Simulation summary

| Crystal | Space group | System | Functional | Remark | Result |
|---|---|---|---|---|---|
| rhombohedral ordered Cd0.5Zn0.5S | R3m | - | Stillinger-Weber (force field) | - | c44 32.27 GPa; Poisson's ratio from the Hill-averaged bulk and shear moduli 0.291; polycrystalline longitudinal sound velocity 5.365 km s⁻¹; transverse wave speed cT in a polycrystalline solid 2.913 km s⁻¹; elastic Debye temperature θD 344.6 K |
| W4MoC5 | Cm | - | r²SCAN | - | enthalpy of formation -0.2 eV/atom |
| monoclinic ordered Sn0.25Ge0.5Si0.25O2 | P2/m | (001) biaxial strain, ε = +1% | RPBE | - | theoretical Eg^dir 1.710 eV |
| trigonal In2NP | P3m1 | fixed In2NAs cell | GGA-PBEsol | - | average nearest-neighbor distance 2.300 angstrom; avg. NN distance at the P site (4 neighbors) 2.529 angstrom |
| hexagonal ordered W0.25Mo0.75Ni | P-6m2 | - | MACE-MPA-0 (machine-learned potential) | - | bulk elastic modulus 272 GPa |
| monoclinic ordered Si0.125Ge0.875 | Cm | under 2 GPa pressure | r²SCAN | - | longest Ge–X distance (X = first-shell neighbor) 2.448 angstrom; ΔV/V0 -2.478 % |
| rhombohedral InGa4AlSb6 | R3 | - | PET-OMat-S+D3(BJ) (machine-learned potential) | without LO-TO splitting | ω_max(Γ) 310 cm⁻¹ |
| tetragonal ordered Sn0.5Ge0.25Si0.25O2 | P-4m2 | - | AM05 | - | average volume per atom 24 Å3/atom |